First-principles data

Calculations on Y2TeS (space group P63/mmc) with HSE06 hybrid DFT yield a density of states within about 0.4 eV of the Fermi energy of 0.262 states/eV per atom. With HSE06 hybrid DFT, we obtain for a neutral Zn vacancy defect in tetragonal Cu6NiZn (space group P4/mmm) (32-site supercell) a density of states within about 0.4 eV of the Fermi energy of 0.262 states/eV per atom.